Simulation summary

Crystal	Method	Modulus of the imaginary harmonic frequency of the transition structure [1/cm]	Transition-state C-H bond length (bond being broken) [Å]	Transition-state Mo-N bond length (bond being broken) [Å]	Internuclear distance of the partially formed Mo-H bond in the activated complex [Å]
gas-phase reaction Mo(NMe2)4 → MoH(NMe2)3 + MeN=CH2	PBE0-D3(BJ)	644	1.662	1.950	1.723